Compound	Symmetry	Case	Method	Remark	Result
zinc hexafluorostannate (ZnSnF₆)	R3̄, #148	ε_biax = -1.5% in the (0001) plane	GGA-PBEsol	without LO-TO splitting	top zone-centre optical mode 594 cm-1
CdBa₄Te₅	I4/mmm, #139	in the unit cell of Ba₄SrTe₅	vdW-DF2	-	calculated bandgap 0.25 eV